Hf$_{3}$C$_{2}$N, (001)-oriented film, about 14 Å thick, with P for the outermost C by LDA (VWN) → electronic DOS in a window of about ±0.2 eV centered on the Fermi energy 0.501 states/eV per atom
rutile MnF2 (space group P42/mnm), Cr substituting for Mn, 1 in 8 by r²SCAN → cell spin magnetic moment 1 μB, largest on-site spin moment 4.606 μB
spinel MgRh2O4 (space group Fd-3m), Cu substituting for Mg, 1 in 8 by B3LYP (remark: doubtful: the step to a band edge, which was taken from another method's bands, may not hold here) → theoretical energy gap between occupied and unoccupied states 1.115 eV
half-Heusler HfPtGe (space group F-43m) by PBEsol → volume 19.0 Å3/atom
AlSb, (110) film, about 9 Å thick, with As for the outermost Sb by PBEsol+D3 → conduction band minimum below the vacuum level 4.26 eV
HfTiO4 (space group I41md), (110) surface, 9.4 Å film by SCAN → conduction band minimum below the vacuum level 4.65 eV
hexagonal ZrMoS$_{4}$ (space group P$\bar{6}$m2), Ti$_{\mathrm{Zr}}$ center, 1 in 4 by PBE+D3(BJ) → lattice parameter along the a axis 3.307 Å, unit-cell parameter c 11.99 Å, ⟨d$_{NN}$⟩ (dopant site, 6-fold coordination) 2.427 Å, lattice volume change on a per-atom basis -1.998 %
triclinic SiO$_{2}$ (space group P$\bar{1}$), neutral V$_{\mathrm{Si}}$ center (site 1 of 2), 36-atom cell, O-rich by PBEsol → E$_{f}$ 7.49 eV
SnHfTe4 (space group I-4), neutral hafnium vacancy (V_Hf), -1.2% biaxial strain in the (001) plane, 30-atom supercell by PBE → average outward relaxation of the first-neighbor shell around the defect -0.752 Å, largest host-atom relaxation distance 1.049 Å
monoclinic GeC$_{3}$Si$_{12}$ (space group Pm) by PET-OMAD-S (machine-learned potential) → E$_{form}$ 0.22 eV per atom
monoclinic In$_{2}$GaAl$_{2}$As$_{5}$ (space group Cm), Pb$_{\mathrm{In}}$ center (site 2 of 2), 1 in 6 by HSE06 → theoretical largest spacing between adjacent energy levels near the Fermi level 0.455 eV, theoretical energy gap between occupied and unoccupied states 0.000 eV
tetragonal RuAl$_{2}$ (space group I4/mmm) by LDA → theoretical energy gap between occupied and unoccupied states 0.000 eV
hexagonal InGa$_{3}$C$_{3}$ (space group P$\bar{6}$m2), (11$\bar{2}$0) facet, 3.4 Å film by PBEsol → surface energy 1.21 J m⁻²
A-type Ce$_{2}$O$_{3}$, (0001) facet, 11.9 Å film by PBEsol (remark: doubtful) → electronic DOS in a window of about ±0.2 eV centered on the Fermi energy 1.841 states/eV per atom
orthorhombic TaW$_{2}$ (space group Fmmm), (0 1 0) facet, 4.6 Å film by EAM (force field) → surface energy 2.34 J m⁻²
hexagonal TiN (space group P6$_{3}$/mmc), (10$\bar{1}$0) facet, 7.6 Å film by r²SCAN (remark: doubtful: it includes the strain energy of another functional's geometry) → surface energy 2.31 J m⁻²